Rb2MnTe2 in Ibam by mBJ → maximum atom-resolved spin moment 4.321 μB
B2 PdMn in Pm-3m, #221 by DFT-PBE → maximum atom-resolved spin moment 3.688 μB; vs experimental value: PdMn (CuAuI type, P4/mmm): ordered moment = 4.4 μB (for Mn, 298 K, neutron diffraction)
Ba4MnNiO6 in Cc, #9 by PBE+U → maximum atom-resolved spin moment 4.440 μB
Ni4TiGeO8 in F-43m, #216, (111) biaxial strain, ε_∥ = +2.25%, ε_⊥ = 0 by DFT-PBE → maximum atom-resolved spin moment 1.591 μB
SrCo7O9 in P4/mmm, #123 by PBE+U → maximum atom-resolved spin moment 2.290 μB
AgFeTi2F11 in C2/m, #12 by DFT-r2SCAN → maximum atom-resolved spin moment 3.790 μB
NaLaCo2F8 in I422, #97 by PBE+U → maximum atom-resolved spin moment 2.790 μB
Li5Mn7O12 in C2 by DFT-r2SCAN → maximum atom-resolved spin moment 4.440 μB
VWN2Se2 in P4/mmm, #123, (001) biaxial strain, ε_∥ = +3%, ε_⊥ = 0 by DFT-PBE → maximum atom-resolved spin moment 1.141 μB
Mn2AsPS6, two-dimensional (2D) nanosheet by DFT (LDA) → maximum atom-resolved spin moment 1.893 μB
TiMnO3-I by DFT-PBEsol (remark: not the ground state) → maximum atom-resolved spin moment 4.299 μB; vs experimental value: ordered moment = 4.55 μB (trigonal, for Mn, 4.2 K)
Li3Co2ZnO6 in C2/m, #12 by DFT-PBEsol → maximum atom-resolved spin moment 0.313 μB
GaVO4 in P3_121, #152 by DFT-r2SCAN → maximum atom-resolved spin moment 0.000 μB
WFeCu2Sb2 in P4mm, #99 by DFT-PBE → maximum atom-resolved spin moment 1.776 μB
MnSbO2F2 in C2/c, #15 by PBE+U → maximum atom-resolved spin moment 3.890 μB
NdBi2O4Br in P4/mmm, #123 by DFT-PBE → maximum atom-resolved spin moment 2.810 μB